DFT results

At the PBEsol level, Ga2 Sc3 Zn1 in P4/mmm, No. 123 shows a volume per atom of 18 Å³/atom. Experiment gives CuInTe2 (I-42d) a formation enthalpy of -107.1 kJ/mol. According to PET-MAD-S 1.6 (machine-learned potential), CuInTe2 in Pmn21 has a ΔHf of -0.3 eV atom⁻¹. At the PBEsol level, Al1 Mn4 Tl1 in Cmmm, No. 65 shows a D(E) averaged from about 0.2 eV below to about 0.2 eV above EF of 0.966 states/eV per atom, a Voigt–Reuss–Hill shear modulus of 91.75 GPa, a Hill-averaged Young's modulus of 236.7 GPa, a Poisson's ratio (Hill) of 0.290, a polycrystalline P-wave velocity of 5.634 km s⁻¹ and a polycrystalline shear wave velocity of 3.064 km s⁻¹. According to r²SCAN+SOC, Au1 Pd1 Rh1 Zr1 in Pmmm, No. 47 (-0.8% strain applied along the [010] axis) has a calculated band gap of 0.0 eV.